Simulation summary

Rh(CH3C(CH2)CH3)Cl2 adsorbed on the Al/Rh-terminated RhAl(110) surface by rev-vdW-DF2 (remark: this method missed its lab check; some starts fell apart, so it may be short-lived) => reaction energy to form it from solid rhodium and gaseous CH4, HCl and H2 0.95 eV
amorphous In-Ga-Zn oxide (In:Ga:Zn = 3:1:2), O atom (bonded to 4 Zn at 1.91 to 2.21 Å), defect-free, quenched sample 1 by HSE06 on r²SCAN geometries (remark: such values missed their lab check; a learned potential made the glass; the sign means little, as η is near 1) => oxygen-17 quadrupolar coupling C_Q -2.30 MHz